First-principles data

According to MACE-MPA-0 (machine-learned potential), orthorhombic NaNS2 in Imm2 (remark: doubtful: it relaxed to a cell whose proportions differ from the given one's by over 8%) has a softest optical mode frequency at q = 0 (negative if unstable) of 40.47 cm⁻¹.
Measurements on unstrained SiO2 (α-quartz, P3121) find an electronic permittivity of 2.4. According to DFT-PBEsol, low quartz (silica) (under uniaxial strain of +2.25% in the [0001] direction, other dimensions fixed) has a softest optical mode frequency at q = 0 (negative if unstable) of 111.7 cm⁻¹ and an average electronic part of the relative permittivity of 2.452.
At the PET-OMat-S (machine-learned potential) level, rhombohedral In2Ni4MnLu in R-3m shows a softest optical mode frequency at q = 0 (negative if unstable) of 71.97 cm⁻¹.
At the DFT (LDA) level, Si3Ge5 in P-43m (+1% biaxial strain in the (001) plane, other dimensions held) shows a softest optical mode frequency at q = 0 (negative if unstable) of 91.60 cm⁻¹.
According to SevenNet-l3i5 (machine-learned potential), rhombohedral InScO3 in R32 has a softest optical mode frequency at q = 0 (negative if unstable) of 148.8 cm⁻¹.
At the PET-OMat-S (machine-learned potential) level, Ca2SbBr in P-6m2 shows a softest optical mode frequency at q = 0 (negative if unstable) of 59.86 cm⁻¹.
At the r²SCAN+rVV10 level, half-Heusler ScPdSb in F-43m shows a softest optical mode frequency at q = 0 (negative if unstable) of 170.8 cm⁻¹.
At the PET-OMat-S (machine-learned potential) level, tetragonal FeScLa2O6 in P4/mmm shows a softest optical mode frequency at q = 0 (negative if unstable) of -129.7 cm⁻¹.
According to DFT-PBE, a nanosheet of zirconium diselenide (ZrSe2) has a softest optical mode frequency at q = 0 (negative if unstable) of 95.19 cm⁻¹.
According to PBE+D3(BJ), trigonal Ga3InTe2Se2 in P3m1 (+2% uniaxial deformation along [0001]) has a softest optical mode frequency at q = 0 (negative if unstable) of 17.11 cm⁻¹.
According to DFT (LDA), BN in P-6m2 (+2.25% shear strain between [1-100] and [0001]) (remark: doubtful: differences from other cells or methods may come from unequal k-meshes, smearings or other settings) has a softest optical mode frequency at q = 0 (negative if unstable) of 51.69 cm⁻¹.
At the PET-OMat-S (machine-learned potential) level, trigonal Sr3SiSe in P3m1 (under 4 GPa pressure) shows a softest optical mode frequency at q = 0 (negative if unstable) of 67.11 cm⁻¹.
At the DFT-PBE level, LuYTi2O6 in P4/mmm shows a softest optical mode frequency at q = 0 (negative if unstable) of -126.8 cm⁻¹.
At the GFN1-xTB (tight binding) level, SnSi3 in P3m1 shows a softest optical mode frequency at q = 0 (negative if unstable) of 54.75 cm⁻¹.
At the DFT-PBEsol level, WNi in R-3m shows a softest optical mode frequency at q = 0 (negative if unstable) of 108.6 cm⁻¹.
According to PET-MAD-S 1.6 (machine-learned potential), TaCu in P4/nmm has a softest optical mode frequency at q = 0 (negative if unstable) of 116.6 cm⁻¹.
At the PET-MAD-S 1.6 (machine-learned potential) level, 1T-palladium ditelluride (under 6 GPa pressure) shows a softest optical mode frequency at q = 0 (negative if unstable) of 79.56 cm⁻¹.
At the DFT-PBE level, hcp rhenium shows a softest optical mode frequency at q = 0 (negative if unstable) of 69.84 cm⁻¹.
At the Buckingham (force field) level, trigonal titanium dioxide (TiO2) in P3_221 (biaxially strained by +0.8% in the (0001) plane) shows a softest optical mode frequency at q = 0 (negative if unstable) of 57.64 cm⁻¹.
At the revPBE level, NaBi in P4/mmm shows a softest optical mode frequency at q = 0 (negative if unstable) of 94.49 cm⁻¹.
According to DFT-PBE, orthorhombic Al2InP3 in Pmm2 (biaxially strained by -3.6% in the (010) plane) has a softest optical mode frequency at q = 0 (negative if unstable) of 59.51 cm⁻¹.
According to DFT (r2SCAN), orthorhombic Na3PS2Se2 in Fmm2 has a softest optical mode frequency at q = 0 (negative if unstable) of 71.31 cm⁻¹.
According to rev-vdW-DF2, BP in Fmm2 has a softest optical mode frequency at q = 0 (negative if unstable) of 258.4 cm⁻¹.
At the MACE-MPA-0 (machine-learned potential) level, trigonal Bi3AlIn2 in P3m1 shows a softest optical mode frequency at q = 0 (negative if unstable) of 24.72 cm⁻¹.
At the PET-OMat-S+D3(BJ) (machine-learned potential) level, trigonal Bi3Te2Se in P-3m1 shows a softest optical mode frequency at q = 0 (negative if unstable) of 19.51 cm⁻¹.
At the PET-OMAD-S (machine-learned potential) level, tetragonal Ga2InSb2As in I-4m2 shows a softest optical mode frequency at q = 0 (negative if unstable) of 38.49 cm⁻¹.
According to DFT-PBEsol, a nanosheet of thorium tritelluride (ThTe3) has a softest optical mode frequency at q = 0 (negative if unstable) of 12.73 cm⁻¹.
At the DFT-PBE level, trigonal Cd2AsBr in P3m1 (biaxially strained by -0.5% in the (0001) plane) shows a softest optical mode frequency at q = 0 (negative if unstable) of 28.76 cm⁻¹.
According to PET-MAD-S 1.6+D3(BJ) (machine-learned potential), a nanosheet of SnZrS4 has a softest optical mode frequency at q = 0 (negative if unstable) of 56.20 cm⁻¹.
At the EAM (force field) level, rhombohedral Cu2Ag2Co in R3m shows a softest optical mode frequency at q = 0 (negative if unstable) of 47.97 cm⁻¹.
According to PET-OMat-S (machine-learned potential), KNiO2 in I-42d has a softest optical mode frequency at q = 0 (negative if unstable) of 97.91 cm⁻¹.
According to vdW-DF-C09, hexagonal SnInSr in P6_3/mmc has a softest optical mode frequency at q = 0 (negative if unstable) of 35.54 cm⁻¹.